clean GaAs(110) surface, reaction Ga(CH3)3(g) → Ga(CH3)2* + CH3* (dissociative adsorption; Ga(CH3)2 goes to the Bi atom and CH3 to the Ga atom) at two bonded surface atoms (bare Ga and bare Bi), lateral cell area of 1.35 nm²
functional: r²SCAN+rVV10
Ga-Bi bond length of the newly formed bond in the product: 2.97 Å
C-Ga bond length of the newly formed bond in the product: 1.97 Å